PBE0-D3(BJ) on r2SCAN+rVV10 geometries predicts that the reaction Si-O + H2S → Si-SH + H-O of one molecule with one Si-O bond in organosilicate glass (SiCOH) with CH3/Si = 2/3 (Si27C18O45H54 model) (at one 1.64 Å bond selected for a low product energy, attacked Si coordinated by 3 O and 1 C, leaving O by 2 Si, Si–O–Si angle 134°) (remark: the glass is a bond-switching model) has a theoretical HOMO–LUMO gap at Γ of the initial molecule-free cell of 7.88 eV, a theoretical supercell band gap at Γ with the unreacted molecule nearby of 6.78 eV, a theoretical HOMO–LUMO gap of the transition-state cell at Γ of 6.15 eV and a theoretical Eg(Γ) of the product cell of 6.86 eV.

PBE0-D3(BJ) on r2SCAN+rVV10 geometries gives the reaction Si-O + HCl → Si-Cl + H-O of one molecule with one Si-O bond in organosilicate glass (SiCOH) with 25% of its bridges as Si-CH2-Si (Si32C16O48H32 model) (at one 1.63 Å bond selected for a low product energy, attacked Si coordinated by 3 O and 1 C, leaving O by 2 Si, Si–O–Si angle 148°) (remark: the glass is a bond-switching model) a theoretical HOMO–LUMO gap at Γ of the initial molecule-free cell of 7.17 eV, a theoretical supercell band gap at Γ with the unreacted molecule nearby of 7.19 eV, a theoretical HOMO–LUMO gap of the transition-state cell at Γ of 7.08 eV and a theoretical Eg(Γ) of the product cell of 7.28 eV.

PBE0-D3(BJ) on r2SCAN+rVV10 geometries gives the reaction Si-C + CH3OH → Si-OCH3 + H-C of one molecule with one Si-C bond in amorphous hydrogenated silicon carbonitride (a-SiCN:H) containing 39 at.% hydrogen (Si36N22C28H54 model) (scissile bond of 1.96 Å chosen to give a low-energy transition structure, attacked Si center bearing 1 N and 3 C, departing C bearing 1 H and 3 Si, angled 102°, 111° and 121° from that bond) (remark: the glass is a bond-switching model) a theoretical HOMO–LUMO gap at Γ of the initial molecule-free cell of 5.67 eV, a theoretical supercell band gap at Γ with the unreacted molecule nearby of 5.67 eV, a theoretical HOMO–LUMO gap of the transition-state cell at Γ of 5.55 eV and a theoretical Eg(Γ) of the product cell of 5.70 eV.

r2SCAN+rVV10 predicts that the reaction Si-OH + H2 → Si-H + H2O of one molecule with one Si-OH bond in amorphous SiO2 with one OH group to six Si (modelled as Si36O75H6) (at one 1.62 Å bond picked for a low transition state, with the attacked Si bonded to 4 O, and the leaving O to 1 H and 1 Si at an angle of 114° to the bond) (remark: the glass is a bond-switching model) has a theoretical HOMO–LUMO gap at Γ of the initial molecule-free cell of 6.12 eV, a theoretical supercell band gap at Γ with the unreacted molecule nearby of 6.20 eV and a theoretical Eg(Γ) of the product cell of 6.25 eV.

PBE0-D3(BJ) on r2SCAN+rVV10 geometries gives the reaction Si-N + HCl → Si-Cl + H-N of one molecule with one Si-N bond in amorphous SiOCN (hydrogen content 11 at.%, cell composition Si40O40N18C10H14) (one 1.72 Å bond picked for low TS energy, with 1 O and 3 N on the attacked Si and 1 H and 2 Si on the leaving N, whose other bonds make 116° and 116° with the reacting bond) (remark: the glass is a bond-switching model; the highest of 2 saddles; the attacked bond doesn't fully break) a theoretical HOMO–LUMO gap of the transition-state cell at Γ of 6.03 eV.

PBE0-D3(BJ) on r2SCAN+rVV10 geometries predicts that the reaction Si-C + H2 → Si-H + H-C of one molecule with one Si-C bond in amorphous SiBCN (hydrogen content 8 at.%, cell composition Si28B24N54C8H10) (at one 1.77 Å bond picked for a low transition state and for a low product, with the attacked Si bonded to 2 N and 1 C, and the leaving C to 1 B and 2 Si at angles of 110° and 117° to the bond) (remark: the glass is a bond-switching model; this glass's gap and easiest reactions may be those of defects; the attacked bond doesn't fully break) has a theoretical HOMO–LUMO gap of the transition-state cell at Γ of 4.06 eV and a theoretical Eg(Γ) of the product cell of 3.91 eV.

PBE0-D3(BJ) on r2SCAN+rVV10 geometries predicts that the reaction Hf-O + H2O → Hf-OH + H-O of one molecule with one Hf-O bond in amorphous HfSiO4 network (one scissile bond of 2.1 Å selected for a low-lying transition state, with 5 O around the target Hf and 3 Hf around the leaving O, whose other bonds are at 97° and 108° to it) (remark: a learned potential made the glass; the attacked bond doesn't fully break) has a theoretical HOMO–LUMO gap of the transition-state cell at Γ of 6.72 eV and a theoretical Eg(Γ) of the product cell of 6.69 eV.

PBE0-D3(BJ) on r2SCAN+rVV10 geometries gives the reaction B-O + H2O → B-OH + H-O of one molecule with one B-O bond in borophosphosilicate glass with three B and two P to 14 Si (modelled as Si28B6P4O75) (at one 1.37 Å bond picked as typical, with the attacked B bonded to 3 O, and the leaving O to 1 B and 1 Si at an angle of 138° to the bond) (remark: the glass is a bond-switching model) a theoretical HOMO–LUMO gap at Γ of the initial molecule-free cell of 7.73 eV, a theoretical supercell band gap at Γ with the unreacted molecule nearby of 7.72 eV, a theoretical HOMO–LUMO gap of the transition-state cell at Γ of 7.75 eV and a theoretical Eg(Γ) of the product cell of 7.83 eV.

PBE0-D3(BJ) on r2SCAN+rVV10 geometries predicts that the reaction Si-CH3 + H2 → Si-H + CH4 of one molecule with one Si-CH3 bond in methylated silica glass (SiCOH) with three Si atoms per methyl group (simulation cell Si30C10O55H30) (for one representative 1.84 Å Si–C bond, attacked Si coordinated by 3 O and 1 C, leaving C by 3 H and 1 Si, at 111°, 111° and 111° to the breaking bond) (remark: the glass is a bond-switching model) has a theoretical HOMO–LUMO gap at Γ of the initial molecule-free cell of 8.08 eV, a theoretical supercell band gap at Γ with the unreacted molecule nearby of 8.13 eV, a theoretical HOMO–LUMO gap of the transition-state cell at Γ of 6.38 eV and a theoretical Eg(Γ) of the product cell of 8.12 eV.

PBE0-D3(BJ) on r2SCAN+rVV10 geometries predicts that the reaction Al-N + HF → Al-F + H-N of one molecule with one Al-N bond in amorphous AlN network (at one 1.86 Å bond picked for a low product, with the attacked Al bonded to 4 N, and the leaving N to 4 Al at angles of 94°, 101° and 139° to the bond) (remark: a learned potential made the glass) has a theoretical HOMO–LUMO gap at Γ of the initial molecule-free cell of 4.45 eV.

PBE0-D3(BJ) on r2SCAN+rVV10 geometries predicts that the reaction Ti-O + H2O → Ti-OH + H-O of one molecule with one Ti-O bond in amorphous TiSi2O6 network (at a representative 1.79 Å Ti–O bond, with the attacked Ti coordinated by 4 O, and the leaving O by 1 Si and 1 Ti at 165° to that bond) (remark: a learned potential made the glass; the attacked bond doesn't fully break) has a theoretical HOMO–LUMO gap of the transition-state cell at Γ of 5.83 eV and a theoretical Eg(Γ) of the product cell of 5.75 eV.

PBE0-D3(BJ) on r2SCAN+rVV10 geometries gives the reaction Si-O + HF → Si-F + H-O of one molecule with one Si-O bond in a-SiO_x with x = 1.5 (simulation cell: Si44O66) (at one 1.65 Å bond picked for a low product, with the attacked Si bonded to 2 O and 2 Si, and the leaving O to 2 Si at an angle of 153° to the bond) (remark: the glass is a bond-switching model) a theoretical HOMO–LUMO gap at Γ of the initial molecule-free cell of 4.65 eV, a theoretical supercell band gap at Γ with the unreacted molecule nearby of 4.64 eV, a theoretical HOMO–LUMO gap of the transition-state cell at Γ of 4.39 eV and a theoretical Eg(Γ) of the product cell of 4.69 eV.

PBE0-D3(BJ) on r2SCAN+rVV10 geometries predicts that the reaction B-N + NH3 → B-NH2 + H-N of one molecule with one B-N bond in a-BN (sp²) (one scissile bond of 1.48 Å selected for a low-lying transition state, with 3 N around the target B and 3 B around the leaving N, whose other bonds are at 102° and 143° to it) (remark: the glass is a bond-switching model) has a theoretical HOMO–LUMO gap at Γ of the initial molecule-free cell of 4.21 eV, a theoretical supercell band gap at Γ with the unreacted molecule nearby of 4.12 eV and a theoretical Eg(Γ) of the product cell of 4.32 eV.

PBE0-D3(BJ) on r2SCAN+rVV10 geometries gives the reaction Si-H + HBr → Si-Br + H2 of one molecule with one Si-H bond in amorphous Si44N62H26 (a model of SiN:H at 20 at.% H concentration) (attack at Si bearing 1 H and 3 N, leaving H attached to 1 Si, one 1.47 Å bond chosen as representative) (remark: the glass is a bond-switching model; the highest of 2 saddles) a theoretical HOMO–LUMO gap of the transition-state cell at Γ of 4.34 eV.

PBE0-D3(BJ) on r2SCAN+rVV10 geometries predicts that the reaction Y-O + H2O → Y-OH + H-O of one molecule with one Y-O bond in amorphous Y2O3 (at one 2.18 Å bond picked as typical, with the attacked Y bonded to 6 O, and the leaving O to 5 Y at angles of 85°, 103°, 118° and 150° to the bond) (remark: a learned potential made the glass) has a theoretical HOMO–LUMO gap at Γ of the initial molecule-free cell of 6.05 eV.

PBE0-D3(BJ) on r2SCAN+rVV10 geometries gives the reaction Zr-O + HCl → Zr-Cl + H-O of one molecule with one Zr-O bond in amorphous ZrO2 network (representative scissile bond of 2.05 Å, attacked Zr center 7-fold coordinated by O, departing O 3-fold by Zr, angled 98° and 140° from that bond) (remark: a learned potential made the glass) a theoretical HOMO–LUMO gap at Γ of the initial molecule-free cell of 5.95 eV.

PBE0-D3(BJ) on r2SCAN+rVV10 geometries predicts that the reaction P-O + HF → P-F + H-O of one molecule with one P-O bond in phosphosilicate glass (P/Si molar ratio 0.125, simulated as Si32P4O74) (scission of one 1.59 Å bond chosen for its low-energy product, with 4 O around the attacked phosphorus and 2 P subtending 132° at the leaving oxygen) (remark: the glass is a bond-switching model) has a theoretical HOMO–LUMO gap at Γ of the initial molecule-free cell of 7.79 eV, a theoretical supercell band gap at Γ with the unreacted molecule nearby of 7.81 eV and a theoretical Eg(Γ) of the product cell of 7.43 eV.

r2SCAN+rVV10 gives the reaction La-O + H2O → La-OH + H-O of one molecule with one La-O bond in amorphous LaAlO3 network (one La–O bond (2.5 Å, chosen for a low saddle-point energy), La under attack 6-fold coordinated by O, leaving O shared by 1 Al and 3 La at 91°, 111° and 141° to the bond) (remark: a learned potential made the glass; the attacked bond doesn't fully break) a theoretical HOMO–LUMO gap of the transition-state cell at Γ of 4.33 eV and a theoretical Eg(Γ) of the product cell of 4.28 eV.

PBE0-D3(BJ) on r2SCAN+rVV10 geometries predicts that the reaction Si-O + H2O → Si-OH + H-O of one molecule with one Si-O bond in amorphous Na2Si2O5 network (one representative bond, r = 1.56 Å, attacked atom Si (neighbors O ×4), leaving atom O (neighbors Si ×1, Na ×3, angles to the bond 112°/113°/144°)) (remark: a learned potential made the glass; the attacked bond doesn't fully break) has a theoretical HOMO–LUMO gap of the transition-state cell at Γ of 6.05 eV and a theoretical Eg(Γ) of the product cell of 6.09 eV.

PBE0-D3(BJ) on r2SCAN+rVV10 geometries predicts that the reaction Zr-O + H2O → Zr-OH + H-O of one molecule with one Zr-O bond in amorphous ZrSiO4 network (one scissile bond of 2.09 Å selected for a low-lying transition state, with 5 O around the target Zr and 3 Zr around the leaving O, whose other bonds are at 98° and 149° to it) (remark: a learned potential made the glass) has a theoretical HOMO–LUMO gap at Γ of the initial molecule-free cell of 6.17 eV and a theoretical supercell band gap at Γ with the unreacted molecule nearby of 6.20 eV.

PBE0-D3(BJ) on r2SCAN+rVV10 geometries gives the reaction Zn-O + H2O → Zn-OH + H-O of one molecule with one Zn-O bond in amorphous InGaZnO4 network (at one 1.99 Å bond picked for a low product, with the attacked Zn bonded to 4 O, and the leaving O to 1 Ga, 1 Zn and 1 In at angles of 100° and 116° to the bond) (remark: a learned potential made the glass) a theoretical HOMO–LUMO gap at Γ of the initial molecule-free cell of 3.42 eV.

PBE0-D3(BJ) on r2SCAN+rVV10 geometries predicts that the reaction Si-N + H2O → Si-OH + H-N of one molecule with one Si-N bond in amorphous Si2N2O (at one 1.75 Å bond picked as typical, with the attacked Si bonded to 4 N, and the leaving N to 3 Si at angles of 90° and 151° to the bond) (remark: a learned potential made the glass) has a theoretical HOMO–LUMO gap at Γ of the initial molecule-free cell of 4.96 eV, a theoretical supercell band gap at Γ with the unreacted molecule nearby of 4.95 eV, a theoretical HOMO–LUMO gap of the transition-state cell at Γ of 5.04 eV and a theoretical Eg(Γ) of the product cell of 5.04 eV.

PBE0-D3(BJ) on r2SCAN+rVV10 geometries gives the reaction Al-O + HF → Al-F + H-O of one molecule with one Al-O bond in amorphous HfAl2O5 network (one scissile bond of 1.85 Å selected for a low-lying transition state, with 5 O around the target Al and 3 Al around the leaving O, whose other bonds are at 95° and 125° to it) (remark: a learned potential made the glass; the molecule falls apart with no barrier; the attacked bond doesn't fully break) a theoretical Eg(Γ) of the product cell of 6.40 eV.

r2SCAN+rVV10 gives the reaction Si-C + H2O → Si-OH + H-C of one molecule with one Si-C bond in Si42C10O64 model of amorphous silicon oxycarbide containing 9 at.% carbon and no hydrogen (at a 1.89 Å scissile bond chosen as representative, where the attacked silicon has 3 O and 1 C ligands and the leaving carbon binds 4 Si, its other bonds at 107°, 114° and 117° to this one) (remark: the glass is a bond-switching model) a theoretical HOMO–LUMO gap at Γ of the initial molecule-free cell of 5.45 eV, a theoretical supercell band gap at Γ with the unreacted molecule nearby of 5.48 eV, a theoretical HOMO–LUMO gap of the transition-state cell at Γ of 5.47 eV and a theoretical Eg(Γ) of the product cell of 5.53 eV.